Computed values

transition state 4 for HF₂⁻-mediated Si-O bond scission in SiF₃-OSi(OH)₃, a cluster model of SiO₂, in aqueous solution, 6 further explicit waters, etchant at 1 mol/L, associative path; at this point: Si-O breaks; B3LYP-D4/C-PCM; Si-O distance (bond to the leaving group) 3.101 Å; magnitude of the imaginary frequency 41 cm-1
GaSb (gallium antimonide) [No. 216], Be substituting for Ga at the Sb core of a 30° Shockley partial, Burgers vector 1/6⟨112⟩, line along ⟨110⟩, glide plane (111), core structure: glide set, with its core atoms paired along the line, one defect per 17.3 Å of line; HSE06 on r²SCAN geometries (remark: not checked against measurements; an electronic state is unsure); most stable charge state (at the core, Fermi level at mid-gap) -1 e; most stable charge state (in the bulk, Fermi level at mid-gap) -1 e